First-principles data

| formula | space group | theory | color coordinate L* | redness (a*) | colour coordinate b* | C* value in CIELAB color space |
|---|---|---|---|---|---|---|
| rhombohedral Mg₁₂InGa₆ | R-3, no. 148 | r2SCAN | 94 | 0.00 | 0.00 | 0.00 |